Calculated properties

* monoclinic HfO₂, defect pair of a tantalum-on-hafnium substitution and hydrogen in an interstitial position, charge +1, spin 1/2, about C1 symmetry, nucleus: Hf with 7 O at 2.04 to 2.24 Å, 3.41 Å from the atom with the most spin: PBEsol on HSE06 geometries (remark: hardly checked against measurements for such a metal; this charge is never the stable one; the isotropic part lacks core polarization) isotropic component of the ¹⁷⁷Hf hyperfine tensor 9.80 MHz, axial part (A∥ − A_iso)/2 of the ¹⁷⁷Hf hyperfine tensor -0.24 MHz